DFT results

Calculations on the (11-20) surface of YbHg2 (space group P6/mmm) (9.7 Å film) with r2SCAN meta-GGA yield a surface energy of 0.89 J m⁻².

With r2SCAN+SOC, we obtain for the Zr2BN (001) surface (space group Cmcm, orthorhombic) (slab thickness = 9.5 Å) (remark: doubtful: it includes the strain energy of another functional's geometry) a surface energy of 2.57 J m⁻².